First-principles data

PBEsol gives B2 nickel monoaluminide (Pm-3m) a phonon-limited electrical resistivity at 300 K in the lowest-resistivity direction of 5.55 μΩ·cm, a ρ_max/ρ_min over crystal directions of 1.00, a phonon-limited electrical resistivity at 77 K from the Ziman formula of 0.79 μΩ·cm, a phonon-limited TCR at 300 K of 0.37 % per K, an electron momentum relaxation time at 300 K (Drude model) of 16.9 fs and a PBEsol plasma energy of 7.23 eV.
r2SCAN predicts that PbInSe2 (R-3m) has a calculated energy gap of 0.00 eV.
PBEsol predicts that Th3C2N (P-3m1) has a phonon-limited electrical resistivity at 300 K in the lowest-resistivity direction of 43.42 μΩ·cm, a ρ_max/ρ_min over crystal directions of 1.24, a phonon-limited electrical resistivity at 77 K from the Ziman formula of 3.90 μΩ·cm, a phonon-limited TCR at 300 K of 0.41 % per K, an electron momentum relaxation time at 300 K (Drude model) of 5.8 fs and a PBEsol plasma energy of 4.27 eV.
HSE06 predicts that CuI (R-3m) has a calculated minimum direct band gap of 2.20 eV. In experiments on CuI (F-43m), the band gap is 3.0 eV.